Computed values

compound & space group & method & result \\
\hline
monoclinic scandium oxyiodide & C2/m & r2SCAN+rVV10 & distance between the nearest scandium and oxygen atoms 2.07 Å; distance between the nearest scandium and iodine atoms 2.89 Å \\
hexagonal LaMg$_{3}$P$_{3}$ & P6$_{3}$/mmc & r²SCAN & distance between the nearest magnesium and phosphorus atoms 2.46 Å; distance between the nearest lanthanum and phosphorus atoms 3.02 Å \\
tetragonal ordered Ba$_{0.5}$Ca$_{0.5}$TiN$_{2}$ & P4mm & r²SCAN & distance between the nearest titanium and nitrogen atoms 1.82 Å; distance between the nearest barium and nitrogen atoms 2.64 Å; distance between the nearest calcium and nitrogen atoms 2.68 Å \\
tetragonal Bi$_{2}$ClGdO$_{4}$ & P4/mmm & r²SCAN & distance between the nearest bismuth and oxygen atoms 2.23 Å; distance between the nearest gadolinium and oxygen atoms 2.40 Å; distance between the nearest bismuth and chlorine atoms 3.40 Å \\
monoclinic manganese(II) perrhenate & C2/m & r2SCAN+U+rVV10 & distance between the nearest rhenium and oxygen atoms 1.71 Å; distance between the nearest manganese and oxygen atoms 2.13 Å \\
triclinic Fe$_{9}$O$_{10}$ & P$\bar{1}$ & r2SCAN+U & distance between the nearest iron and oxygen atoms 2.02 Å \\
double perovskite MnNiO$_{6}$Tb$_{2}$ & - & r2SCAN+U & distance between the nearest manganese and oxygen atoms 1.90 Å; distance between the nearest nickel and oxygen atoms 2.02 Å; distance between the nearest terbium and oxygen atoms 2.25 Å \\
NdCoC2 & Cc & r²SCAN & shortest C–C distance 1.37 Å; distance between the nearest cobalt and carbon atoms 1.93 Å; distance between the nearest neodymium and carbon atoms 2.71 Å \\